Computed values

formula  system  method  remark  result
NH<sub>2</sub> on C-type (bixbyite) Y<sub>2</sub>O<sub>3</sub>(111) after fluorination to 3.1 bridging F per square nanometre  coverage 0.52 × 10¹⁴ cm⁻², molecular state  rev-vdW-DF2//r2SCAN+rVV10  not checked against measurements  adsorbate binding energy E<sub>b</sub> (more negative = stronger binding) -0.94 eV
MoF<sub>5</sub> adsorbed on Mo(110) already carrying 23.2 B adatoms per square nanometre  1.12 nm² of surface per periodic cell  RPBE//rev-vdW-DF2  the same calculation in rev-vdW-DF2 missed its lab check on clean surfaces; a ligand has nearly left the adsorbed molecule  adsorption energy ΔE<sub>ads</sub> (exothermic negative) -0.93 eV